Simulation summary

1. tetragonal Zn3STe2 in I-4m2: DFT-PBEsol lowest zone-center optical phonon frequency (negative if imaginary) 51.66 1/cm
2. alpha-tantalum hemicarbide, pressure: 3 GPa: rev-vdW-DF2 lowest zone-center optical phonon frequency (negative if imaginary) 129.0 1/cm
3. L10 AuCu, (001) plane strained biaxially by +1.5%: PET-OMat-S (machine-learned potential) lowest zone-center optical phonon frequency (negative if imaginary) 153.6 1/cm
4. trigonal WSiC2 in P3m1: DFT-PBEsol lowest zone-center optical phonon frequency (negative if imaginary) 147.1 1/cm